First-principles data

compound & symmetry & method & magnetic moment per atom [Bohr magnetons per atom] \\
\hline
CaAl2SiS6 & Cmce, no. 64 & DFT (PBEsol) & 0.00 \\